First-principles data

We ran r2SCAN+U on NbV3O6 (space group R32) and found that its formation enthalpy is -2.6 eV/atom.